DFT results

r²SCAN, for the best-conducting or the mean polarisation predicts that cubic TaSrO₃ has an energy of the first plasmon for the polarisation of highest conductivity or averaged over polarisations of 2.63 eV.
phonons at Γ and the response to a field (r²SCAN+rVV10) predicts that BiSiTe3 [R-3] (temperature: 900, bands: hse06, carriers: holes, doping: 19) has a static relative permittivity supplied to AMSET of 25.0 and an effective polar-mode energy E_po of 15 meV.